Calculated properties

SrZn<sub>2</sub>In in F-43m / vdW-DF3-opt2 (remark: doubtful) / mean Fermi velocity: 9.923 10⁵ m/s
WMoAl<sub>2</sub> in Pm, in the WMoNi<sub>2</sub> lattice / AM05 (remark: doubtful) / mean Fermi velocity: 5.318 10⁵ m/s
Ti in P6/mmm, +1.2% uniaxial strain along [1-100] / PBEsol / mean Fermi velocity: 2.242 10⁵ m/s / energy relative to the unstrained cell: 1.164 meV/atom / uniaxial stress, positive in tension: 1.894 GPa
Pd<sub>2</sub>AgSn in P4/mmm / r²SCAN (remark: doubtful) / mean Fermi velocity: 7.026 10⁵ m/s
TiMg in P4/nmm / GAM (remark: doubtful) / mean Fermi velocity: 2.967 10⁵ m/s
CaLaZnCu in P3m1 / r²SCAN (remark: doubtful) / mean Fermi velocity: 2.526 10⁵ m/s / Drude plasma energy (in the basal plane): 1.847 eV
PtGa in P6<sub>3</sub>/mmc / PBEsol (remark: doubtful) / mean Fermi velocity: 10.27 10⁵ m/s
AgMg2Ga in R3m / optB88-vdW / mean Fermi velocity: 8.699 10⁵ m/s
Ti<sub>3</sub>In in Pm-3m / vdW-DF3-opt1 (remark: doubtful) / mean Fermi velocity: 2.024 10⁵ m/s
Zn<sub>3</sub>Al in C2/m, +2% (010) biaxial strain / LDA (remark: doubtful) / mean Fermi velocity: 13.37 10⁵ m/s / energy relative to the unstrained cell: 4.621 meV/atom
Zr<sub>2</sub>WMo in P4mm / LDA (remark: doubtful) / mean Fermi velocity: 4.286 10⁵ m/s
1T-PdSe2 in P-3m1, at 5 GPa / LDA (remark: doubtful) / mean Fermi velocity: 6.020 10⁵ m/s
W<sub>2</sub>RuCu in Cmmm / PBEsol (remark: doubtful) / mean Fermi velocity: 4.864 10⁵ m/s
Ba<sub>3</sub>Sr in P4/mmm / r2SCAN-L / mean Fermi velocity: 2.502 10⁵ m/s
MoRu in P21/m / PBEsol (remark: doubtful) / mean Fermi velocity: 4.379 10⁵ m/s
ZrS in P4/nmm, +1% (001) biaxial strain / PBEsol (remark: doubtful) / mean Fermi velocity: 5.275 10⁵ m/s